Computed values

Calculations on a Zn atom (bonded to 4 O; 3.82 Å from the defect) (the lower in coupling of 2 such) at an O vacancy holding two H (charge 0; as two H on metals; the missing O was bonded to 2 In, 1 Ga and 1 Zn; nearest metals Ga at 1.7 Å, Zn at 2.0 Å, In at 2.2 Å, In at 2.6 Å and Zn at 3.3 Å) in amorphous InGaZnO4 (cooled at 3 K/ps) with LAK on r2SCAN geometries (remark: such values missed their lab check; a learned potential made the glass) yield a C_Q(⁶⁷Zn) of -16.3 MHz.

With LAK on r2SCAN geometries, we obtain for a Zn atom (bonded to 4 O; 3.71 Å from the defect) at an O vacancy (charge +2; the missing O was bonded to 2 Ga and 2 Zn; nearest metals Zn at 2.4 Å, Ga at 2.4 Å, Zn at 2.5 Å, Ga at 3.0 Å and Zn at 3.1 Å) in amorphous oxide with a metal composition of In:Ga:Zn = 1:3:6 (remark: such values missed their lab check; a learned potential made the glass) a C_Q(⁶⁷Zn) of -12.3 MHz.

With DFT (r2SCAN), we obtain for a Zn atom (bonded to 4 O; 3.95 Å from the defect) at an O vacancy holding two H (charge 0; as two H on metals; the missing O was bonded to 1 In and 3 Zn; nearest metals Zn at 2.1 Å, Zn at 2.1 Å, Zn at 2.3 Å, In at 2.3 Å and Zn at 3.2 Å) in amorphous In-Zn-O with In:Zn = 1:3 (remark: such values missed their lab check; a learned potential made the glass) a C_Q(⁶⁷Zn) of 23.2 MHz and an electric-field-gradient (EFG) asymmetry η of 0.75.

With DFT (r2SCAN), we obtain for a Zn atom (bonded to 5 O; to 4 O without the defect; 3.00 Å from the defect) at an O vacancy holding one H (charge -1; as H on metal; the missing O was bonded to 3 In and 1 Zn; nearest metals Ga at 1.6 Å, In at 1.7 Å, In at 2.4 Å, Zn at 3.0 Å and In at 3.6 Å) in amorphous oxide with a metal composition of In:Ga:Zn = 2:1:1 (remark: such values missed their lab check; a learned potential made the glass; metals trap two of the electrons, and in HSE06 such forms are almost never as stable as charge +1) a C_Q(⁶⁷Zn) of -10.0 MHz and an electric-field-gradient (EFG) asymmetry η of 0.78.

With LAK on r2SCAN geometries, we obtain for a Zn atom (bonded to 5 O at 1.98 to 2.21 Å) in amorphous oxide with a metal composition of In:Ga:Zn = 2:1:3 (non-defective cell, melt-quench realization 2) (remark: such values missed their lab check; a learned potential made the glass) a C_Q(⁶⁷Zn) of 13.6 MHz.

With HSE06 on r2SCAN geometries, we obtain for a Zn atom (bonded to 4 O; 3.57 Å from the defect) at interstitial H (charge -1; as H on metal; nearest metals Zn at 1.6 Å, Zn at 2.0 Å, Zn at 2.5 Å, Zn at 2.7 Å and Zn at 3.1 Å) in amorphous oxide with a metal composition of In:Ga:Zn = 1:1:4 (remark: such values missed their lab check; a learned potential made the glass; usually not the lowest form at this charge) a C_Q(⁶⁷Zn) of 21.3 MHz.

Calculations on a Zn atom (bonded to 4 O at 1.90 to 2.04 Å) (the higher in coupling of 2 such) in amorphous oxide with a metal composition of In:Ga:Zn = 5:1:6 (non-defective cell, melt-quench realization 4) with HSE06 on r2SCAN geometries (remark: such values missed their lab check; a learned potential made the glass) yield a C_Q(⁶⁷Zn) of 23.5 MHz.

With DFT (r2SCAN), we obtain for a Zn atom (bonded to 4 O; 3.15 Å from the defect) at interstitial H (charge +1; as a hydroxyl; nearest metals Zn at 2.4 Å, In at 2.5 Å, Ga at 2.5 Å, Ga at 2.5 Å and Zn at 2.6 Å) in amorphous oxide with a metal composition of In:Ga:Zn = 2:1:2 (remark: such values missed their lab check; a learned potential made the glass) a C_Q(⁶⁷Zn) of 32.8 MHz and an electric-field-gradient (EFG) asymmetry η of 0.46.

Calculations on a Zn atom (bonded to 4 O at 1.91 to 1.99 Å) in amorphous In-Ga-Zn oxide (In:Ga:Zn = 1:2:1) (defect-free, quenched sample 4) with LAK on r2SCAN geometries (remark: such values missed their lab check; a learned potential made the glass) yield a C_Q(⁶⁷Zn) of 17.7 MHz.

Calculations on a Zn atom (neighbours O at 1.95, 2.01 and 2.03 Å; H at 1.61 Å; nearest metal Ga at 2.91 Å; 1.61 Å from the defect) at an O vacancy holding two H (charge 0; as two H on metals; the missing O was bonded to 2 In, 1 Ga and 1 Zn; nearest metals Ga at 2.2 Å, Zn at 2.2 Å, In at 2.2 Å, In at 2.3 Å and In at 3.6 Å) in amorphous oxide with a metal composition of In:Ga:Zn = 10:1:1 with LAK on r2SCAN geometries (remark: such values missed their lab check; a learned potential made the glass) yield a C_Q(⁶⁷Zn) of -16.9 MHz and an electric-field-gradient (EFG) asymmetry η of 0.83.

Calculations on a Zn atom (neighbours O at 1.96, 1.98 and 2.06 Å; H at 1.67 Å; nearest metal In at 2.92 Å; 1.67 Å from the defect) at interstitial H (charge -1; as H on metal; nearest metals Zn at 1.7 Å, In at 1.8 Å, Ga at 2.8 Å, In at 3.2 Å and Zn at 3.2 Å) in amorphous In-Ga-Zn oxide (In:Ga:Zn = 1:3:2) with HSE06 on r2SCAN geometries (remark: such values missed their lab check; a learned potential made the glass; the structure isn't a minimum in HSE06; usually not the lowest form at this charge) yield a C_Q(⁶⁷Zn) of 20.2 MHz and an electric-field-gradient (EFG) asymmetry η of 0.32.

Calculations on a Zn atom (bonded to 4 O; 3.91 Å from the defect) at an O vacancy holding two H (charge +2; as one H on metal and a hydroxyl; the missing O was bonded to 2 In and 2 Ga; nearest metals Ga at 1.8 Å, Ga at 2.2 Å, In at 2.4 Å, In at 2.5 Å and Zn at 3.5 Å) in amorphous oxide with a metal composition of In:Ga:Zn = 4:2:3 with HSE06 on r2SCAN geometries (remark: such values missed their lab check; a learned potential made the glass) yield a C_Q(⁶⁷Zn) of 6.1 MHz.

Calculations on a Zn atom (neighbours O at 1.85, 1.98 and 2.03 Å; H at 1.69 Å; nearest metal Zn at 2.83 Å; 1.69 Å from the defect) at an O vacancy holding two H (charge +2; as one H on metal and a hydroxyl; the missing O was bonded to 2 In and 2 Zn; nearest metals Zn at 2.0 Å, In at 2.1 Å, In at 2.6 Å, Zn at 3.0 Å and Zn at 3.0 Å) in amorphous In-Zn oxide (In:Zn = 1:2) with HSE06 on r2SCAN geometries (remark: such values missed their lab check; a learned potential made the glass) yield a C_Q(⁶⁷Zn) of -21.8 MHz and an electric-field-gradient (EFG) asymmetry η of 0.74.

With LAK on r2SCAN geometries, we obtain for a Zn atom (bonded to 5 O; 3.57 Å from the defect) at an O vacancy (charge +2; the missing O was bonded to 3 In and 2 Zn; nearest metals In at 2.5 Å, In at 2.5 Å, Zn at 2.5 Å, In at 2.6 Å and Zn at 2.7 Å) in amorphous In-Zn-O with In:Zn = 1:5 (remark: such values missed their lab check; a learned potential made the glass; the sign means little, as η is near 1) a C_Q(⁶⁷Zn) of -16.9 MHz.

Calculations on a Zn atom (bonded to 4 O; 3.25 Å from the defect) at interstitial H (charge -1; as a hydroxyl; nearest metals Zn at 2.5 Å, Zn at 2.7 Å, Zn at 2.8 Å, Ga at 2.9 Å and Ga at 3.0 Å) in amorphous Ga-Zn-O with Ga:Zn = 1:2 with HSE06 on r2SCAN geometries (remark: such values missed their lab check; a learned potential made the glass; it may ionize in a larger cell; metals trap two of the electrons, and in HSE06 such forms are almost never as stable as charge +1) yield a C_Q(⁶⁷Zn) of -21.8 MHz.

With LAK on r2SCAN geometries, we obtain for a Zn atom (bonded to 4 O; to 5 O without the defect; 3.38 Å from the defect) at interstitial H (charge -1; as H on metal; nearest metals Zn at 1.7 Å, In at 1.9 Å, Ga at 2.9 Å, Zn at 3.4 Å and Zn at 3.5 Å) in amorphous oxide with a metal composition of In:Ga:Zn = 1:1:2 (remark: such values missed their lab check; a learned potential made the glass; usually not the lowest form at this charge) a C_Q(⁶⁷Zn) of -22.3 MHz.

With DFT (r2SCAN), we obtain for a Zn atom (bonded to 4 O; 3.44 Å from the defect) at an O vacancy (charge +2; the missing O was bonded to 3 In and 2 Zn; nearest metals In at 2.0 Å, In at 2.4 Å, Zn at 2.5 Å, Zn at 2.7 Å and In at 2.7 Å) in amorphous In-Zn oxide (In:Zn = 1:1) (remark: such values missed their lab check; a learned potential made the glass; the sign means little, as η is near 1) a C_Q(⁶⁷Zn) of -17.0 MHz and an electric-field-gradient (EFG) asymmetry η of 0.94.

With HSE06 on r2SCAN geometries, we obtain for a Zn atom (bonded to 4 O; 3.58 Å from the defect) at an O vacancy (charge 0; the missing O was bonded to 2 In, 1 Ga and 1 Zn; nearest metals Ga at 1.8 Å, In at 2.1 Å, In at 2.1 Å, Zn at 2.5 Å and Ga at 3.5 Å) in amorphous oxide with a metal composition of In:Ga:Zn = 5:1:3 (remark: such values missed their lab check; a learned potential made the glass) a C_Q(⁶⁷Zn) of -26.1 MHz.

With HSE06 on r2SCAN geometries, we obtain for a Zn atom (bonded to 4 O; 3.51 Å from the defect) at an O vacancy holding two H (charge +2; as one H on metal and a hydroxyl; the missing O was bonded to 4 Zn; nearest metals Zn at 2.1 Å, Zn at 2.2 Å, Zn at 2.3 Å, Zn at 2.8 Å and Zn at 3.7 Å) in amorphous Ga-Zn-O with Ga:Zn = 1:5 (remark: such values missed their lab check; a learned potential made the glass) a C_Q(⁶⁷Zn) of 14.6 MHz.